Ir3CuAl4 in P4/mmm
functional: r²SCAN+D3(BJ)-ATM
mean density of states in a window of roughly ±0.4 eV centred on EF: 0.184 states/eV per atom

hexagonal InGaSe2 in P-6m2, Pb(Ga) (next to 1 In and 3 Se), 1 in 12
functional: HSE06+D3(BJ)
remark: doubtful
total magnetization of the cell: 1 Bohr magnetons

monoclinic ZrTi3Nb3(001) surface in P21/m, 14.6 Å film
functional: HSE06
calculated band gap: 0.0 eV

Cu2GaAlO4 in Pmma, neutral O vacancy (next to 1 Al, 1 Cu and 2 Ga), 32-atom cell, from the pure elements
functional: r²SCAN
formation enthalpy: 5.2 eV

Ge11Si5 in P3m1, neutral Ge vacancy (site 11 of 11), 48-atom cell
functional: MGGAC
calculated E_gap (HOMO-LUMO): 0.000 eV

Ag3CuAl2 in P3m1, Zn substituting for Al (site 2 of 2), 1 in 8
functional: LDA
mean density of states in a window of roughly ±0.4 eV centred on EF: 0.271 states/eV per atom

orthorhombic Cs2MgBr3Cl in Immm
functional: HSE06
formation energy from the elements: -1.9 eV per atom

TaPt2SSe5 in P3m1, neutral Se vacancy (site 5 of 5), 36-atom cell, from the pure elements
functional: r²SCAN+SOC
remark: doubtful: it includes the strain energy of another functional's geometry
formation enthalpy: 1.8 eV